Tetrakis(dimethylamido)hafnium adsorbed on amorphous Si3N4 with 4.3 NH2 and 4.3 NH per nm² (1.16 nm² cell) was studied in optB88-vdW//r2SCAN+rVV10 (remark: not checked against measurements; one patch of a glass that a learned potential made; the adsorbed molecule has a nearly broken bond; the slab has a lower form), where its ΔE_ads for the molecularly adsorbed state (negative = stable) equals -1.29 eV. H2 adsorbed on a full inhibitor layer of acetylacetone (enol) (bound by Hacac + OH* → C5H7O2* + H2O; 3.3 per nm²) on amorphous HfO2 with 6.7×10¹⁴ OH/cm² (supercell area of 1.19 nm²) was studied in r2SCAN+rVV10 (remark: this method missed its lab check on layers' densities and losses; one patch of a glass that a learned potential made), where its ΔE_ads for the molecularly adsorbed state (negative = stable) equals -0.15 eV. Within r2SCAN+rVV10, MoOCl4 adsorbed on a full inhibitor layer of trimethoxy(propyl)silane (bound by Si(nPr)(OMe)3 + H* → SiC5H13O2* + CH4O; 2.8 per nm²) on amorphous SiO2 with 4.1×10¹⁴ OH/cm² (supercell area of 1.45 nm²) (remark: not checked against measurements; one patch of a glass that a learned potential made; the slab has a lower form) is found to have a ΔE_ads for the molecularly adsorbed state (negative = stable) of -0.53 eV. PCl3 adsorbed on amorphous Al2O3 with 7.2×10¹⁴ OH/cm² (supercell area of 1.11 nm²) was studied in rev-vdW-DF2//r2SCAN+rVV10 (remark: not checked against measurements; includes a surface proton's move; one patch of a glass that a learned potential made; the slab has a lower form), where its ΔE_ads for the molecularly adsorbed state (negative = stable) equals -0.68 eV. Within optB88-vdW//r2SCAN+rVV10, tetrakis(dimethylamido)molybdenum adsorbed on a full inhibitor layer of (dimethylamino)trimethylsilane (bound by SiMe3(NMe2) → SiC5H14N* + ½ H2; 2.0 per nm²), less one molecule per cell, on clean Mo(110) surface (supercell area of 1.54 nm²) (remark: not checked against measurements) is found to have a ΔE_ads for the molecularly adsorbed state (negative = stable) of -2.81 eV. Within r2SCAN+rVV10, tetrakis(dimethylamido)hafnium adsorbed on a full inhibitor layer of ethanol (bound by EtOH → C2H5O* + ½ H2; 5.7 per nm²), less one molecule per cell, on clean Ru(0001) surface (supercell area of 1.57 nm²) (remark: not checked against measurements; the inhibitors move aside, over an unknown barrier) is found to have a ΔE_ads for the molecularly adsorbed state (negative = stable) of -0.57 eV. H2 adsorbed on a full inhibitor layer of aniline (bound by aniline → C6H6N* + ½ H2; 4.5 per nm²) on bare TiN(100) (1.78 nm² cell) was studied in RPBE//r2SCAN+rVV10 (remark: r2SCAN+rVV10 missed its lab check on layers' densities and losses), where its ΔE_ads for the molecularly adsorbed state (negative = stable) equals 0.23 eV. Within r2SCAN+rVV10, (cyclopentadienyl)tris(dimethylamido)hafnium adsorbed on a full inhibitor layer of benzenethiol (bound by PhSH → C6H5* + S* + ½ H2; 2.0 per nm²) on clean W(110) surface (supercell area of 1.48 nm²) (remark: not checked against measurements) is found to have a ΔE_ads for the molecularly adsorbed state (negative = stable) of -1.05 eV. Within HSE06-D3(BJ)//r2SCAN+rVV10, H2 adsorbed on amorphous TiO2 with 4.1 OH per nm², carrying the product of O-H* + MoO2Cl2 → O-MoO2Cl* + HCl (supercell area of 1.46 nm²) (remark: not checked against measurements; one patch of a glass that a learned potential made; the precursor's own reaction is doubtful) is found to have a ΔE_ads for the molecularly adsorbed state (negative = stable) of -0.07 eV. Within r2SCAN+rVV10, (ethylcyclopentadienyl)(pyrrolyl)ruthenium adsorbed on AlN(0001) with 3/4 ML NH2 and 1/4 ML NH3 on the top-layer Al atoms (supercell area of 1.00 nm²) (remark: not checked against measurements; the polar slab has an unscreened field) is found to have a ΔE_ads for the molecularly adsorbed state (negative = stable) of -0.80 eV.